We ran scalar-relativistic Hartree-Fock on an isolated neutral Na–Fe atom pair (lowest electronic state found, head-on collision, by centre-of-mass energy) (remark: not checked against measurements) and found that its distance of closest approach (at 1000 eV) is 0.4156 Å and its distance of closest approach (at 3000 eV) is 0.2697 Å.
We ran scalar-relativistic Hartree-Fock on an isolated neutral Os–Pb atom pair (lowest electronic state found, head-on collision, by centre-of-mass energy) (remark: not checked against measurements) and found that its distance of closest approach (at 300 eV) is 1.046 Å, its distance of closest approach (at 1000 eV) is 0.793 Å and its distance of closest approach (at 3000 eV) is 0.597 Å.
When an isolated neutral Mg–Ge atom pair (lowest electronic state found, head-on collision, by centre-of-mass energy) is calculated with scalar-relativistic r2SCAN (remark: not checked against measurements), the distance of closest approach (at 1000 eV) is 0.4556 Å and the distance of closest approach (at 3000 eV) is 0.3018 Å.
We ran scalar-relativistic ωB97M-V on an isolated neutral Li–Sb atom pair (lowest electronic state found, head-on collision, by centre-of-mass energy) (remark: not checked against measurements) and found that its distance of closest approach (at 1 eV) is 1.828 Å, its distance of closest approach (at 3 eV) is 1.659 Å, its distance of closest approach (at 10 eV) is 1.328 Å, its distance of closest approach (at 30 eV) is 1.034 Å, its distance of closest approach (at 100 eV) is 0.761 Å and its distance of closest approach (at 300 eV) is 0.534 Å.
We ran scalar-relativistic PBE0 on an isolated neutral Fe–Ag atom pair (lowest electronic state found, head-on collision, by centre-of-mass energy) (remark: not checked against measurements) and found that its distance of closest approach (at 1 eV) is 1.953 Å, its distance of closest approach (at 3 eV) is 1.808 Å, its distance of closest approach (at 10 eV) is 1.581 Å, its distance of closest approach (at 30 eV) is 1.337 Å, its distance of closest approach (at 100 eV) is 1.058 Å and its distance of closest approach (at 300 eV) is 0.820 Å.
We ran scalar-relativistic MP2 on an isolated pair of neutral Co and Pt atoms (lowest electronic state found, head-on collision, by centre-of-mass energy) (remark: not checked against measurements; lacks spin-orbit coupling, which matters here; less sure, as one determinant describes the pair poorly) and found that its distance of closest approach (at 1 eV) is 1.759 Å, its distance of closest approach (at 3 eV) is 1.671 Å and its distance of closest approach (at 10 eV) is 1.513 Å.
When an isolated neutral F–Tc atom pair (lowest electronic state found, head-on collision, by centre-of-mass energy) is calculated with scalar-relativistic Hartree-Fock (remark: not checked against measurements), the distance of closest approach (at 1000 eV) is 0.4588 Å and the distance of closest approach (at 3000 eV) is 0.2997 Å.
We ran scalar-relativistic CCSD(T) on a single gas-phase pair of neutral Mg atoms (lowest electronic state found, head-on collision, by centre-of-mass energy) (remark: not checked against measurements) and found that its distance of closest approach (at 1000 eV) is 0.346 Å and its distance of closest approach (at 3000 eV) is 0.2117 Å.
We ran scalar-relativistic r2SCAN on an isolated neutral As–Br atom pair (lowest electronic state found, head-on collision, by centre-of-mass energy) (remark: not checked against measurements) and found that its distance of closest approach (at 1 eV) is 1.788 Å, its distance of closest approach (at 3 eV) is 1.713 Å, its distance of closest approach (at 10 eV) is 1.557 Å, its distance of closest approach (at 30 eV) is 1.347 Å, its distance of closest approach (at 100 eV) is 1.070 Å and its distance of closest approach (at 300 eV) is 0.824 Å.
We ran scalar-relativistic r2SCAN on an isolated neutral Mn–Ag atom pair (lowest electronic state found, head-on collision, by centre-of-mass energy) (remark: not checked against measurements) and found that its distance of closest approach (at 1 eV) is 1.922 Å, its distance of closest approach (at 3 eV) is 1.797 Å, its distance of closest approach (at 10 eV) is 1.584 Å, its distance of closest approach (at 30 eV) is 1.339 Å, its distance of closest approach (at 100 eV) is 1.055 Å and its distance of closest approach (at 300 eV) is 0.819 Å.
We ran scalar-relativistic PBE0 on an isolated neutral Sc–Zn atom pair (lowest electronic state found, head-on collision, by centre-of-mass energy) (remark: not checked against measurements) and found that its distance of closest approach (at 1 eV) is 2.164 Å, its distance of closest approach (at 3 eV) is 1.891 Å, its distance of closest approach (at 10 eV) is 1.556 Å, its distance of closest approach (at 30 eV) is 1.257 Å, its distance of closest approach (at 100 eV) is 0.966 Å and its distance of closest approach (at 300 eV) is 0.724 Å.
When an isolated neutral Fe–Ta atom pair (lowest electronic state found, head-on collision, by centre-of-mass energy) is calculated with scalar-relativistic ωB97M-V (remark: not checked against measurements), the distance of closest approach (at 300 eV) is 0.837 Å, the distance of closest approach (at 1000 eV) is 0.635 Å and the distance of closest approach (at 3000 eV) is 0.4606 Å.
When an isolated pair of neutral B and Cu atoms (lowest electronic state found, head-on collision, by centre-of-mass energy) is calculated with scalar-relativistic MP2 (remark: not checked against measurements), the distance of closest approach (at 1000 eV) is 0.322 Å and the distance of closest approach (at 3000 eV) is 0.1982 Å.
When an isolated neutral Be–Sr atom pair (lowest electronic state found, head-on collision, by centre-of-mass energy) is calculated with scalar-relativistic LDA (remark: not checked against measurements), the distance of closest approach (at 1 eV) is 2.283 Å, the distance of closest approach (at 3 eV) is 1.837 Å, the distance of closest approach (at 10 eV) is 1.383 Å, the distance of closest approach (at 30 eV) is 1.079 Å, the distance of closest approach (at 100 eV) is 0.782 Å and the distance of closest approach (at 300 eV) is 0.541 Å.
When an isolated neutral Pt–Bi atom pair (lowest electronic state found, head-on collision, by centre-of-mass energy) is calculated with scalar-relativistic LDA (remark: not checked against measurements), the distance of closest approach (at 300 eV) is 1.059 Å, the distance of closest approach (at 1000 eV) is 0.805 Å and the distance of closest approach (at 3000 eV) is 0.604 Å.
When an isolated neutral Fe–Rh atom pair (lowest electronic state found, head-on collision, by centre-of-mass energy) is calculated with scalar-relativistic r2SCAN (remark: not checked against measurements), the distance of closest approach (at 1000 eV) is 0.601 Å and the distance of closest approach (at 3000 eV) is 0.4239 Å.
We ran scalar-relativistic ωB97M-V on an isolated neutral H–B atom pair (lowest electronic state found, head-on collision, by centre-of-mass energy) (remark: not checked against measurements) and found that its distance of closest approach (at 1 eV) is 0.780 Å, its distance of closest approach (at 3 eV) is 0.726 Å, its distance of closest approach (at 10 eV) is 0.610 Å, its distance of closest approach (at 30 eV) is 0.4547 Å, its distance of closest approach (at 100 eV) is 0.2665 Å and its distance of closest approach (at 300 eV) is 0.1335 Å.
We ran scalar-relativistic Hartree-Fock on an isolated neutral Na–Sr atom pair (lowest electronic state found, head-on collision, by centre-of-mass energy) (remark: not checked against measurements) and found that its distance of closest approach (at 1000 eV) is 0.4784 Å and its distance of closest approach (at 3000 eV) is 0.3115 Å.
We ran scalar-relativistic LDA on an isolated neutral Na–Cs atom pair (lowest electronic state found, head-on collision, by centre-of-mass energy) (remark: not checked against measurements; the basis may hold a barely bound electron too tightly) and found that its distance of closest approach (at 3000 eV) is 0.3503 Å.
We ran scalar-relativistic r2SCAN on an isolated neutral Al–Kr atom pair (lowest electronic state found, head-on collision, by centre-of-mass energy) (remark: not checked against measurements) and found that its distance of closest approach (at 1 eV) is 2.322 Å, its distance of closest approach (at 3 eV) is 1.984 Å, its distance of closest approach (at 10 eV) is 1.635 Å, its distance of closest approach (at 30 eV) is 1.333 Å, its distance of closest approach (at 100 eV) is 0.994 Å and its distance of closest approach (at 300 eV) is 0.722 Å.
We ran scalar-relativistic MP2 on an isolated pair of neutral Mg and Lu atoms (lowest electronic state found, head-on collision, by centre-of-mass energy) (remark: not checked against measurements) and found that its distance of closest approach (at 1 eV) is 2.488 Å, its distance of closest approach (at 3 eV) is 2.089 Å, its distance of closest approach (at 10 eV) is 1.659 Å, its distance of closest approach (at 30 eV) is 1.328 Å, its distance of closest approach (at 100 eV) is 1.012 Å and its distance of closest approach (at 300 eV) is 0.750 Å.
We ran scalar-relativistic r2SCAN on an isolated neutral Y–W atom pair (lowest electronic state found, head-on collision, by centre-of-mass energy) (remark: not checked against measurements; lacks spin-orbit coupling, which matters here) and found that its distance of closest approach (at 1 eV) is 1.856 Å, its distance of closest approach (at 3 eV) is 1.770 Å, its distance of closest approach (at 10 eV) is 1.615 Å, its distance of closest approach (at 30 eV) is 1.418 Å and its distance of closest approach (at 100 eV) is 1.169 Å.
When an isolated pair of neutral Nb and Hf atoms (lowest electronic state found, head-on collision, by centre-of-mass energy) is calculated with scalar-relativistic CCSD(T) (remark: not checked against measurements; lacks spin-orbit coupling, which matters here; less sure, as one determinant describes the pair poorly), the distance of closest approach (at 1 eV) is 1.761 Å and the distance of closest approach (at 3 eV) is 1.700 Å.
When an isolated neutral Cd–W atom pair (lowest electronic state found, head-on collision, by centre-of-mass energy) is calculated with scalar-relativistic PBE0 (remark: not checked against measurements; lacks spin-orbit coupling, which matters here), the distance of closest approach (at 1 eV) is 2.259 Å, the distance of closest approach (at 3 eV) is 2.078 Å, the distance of closest approach (at 10 eV) is 1.810 Å, the distance of closest approach (at 30 eV) is 1.526 Å and the distance of closest approach (at 100 eV) is 1.222 Å.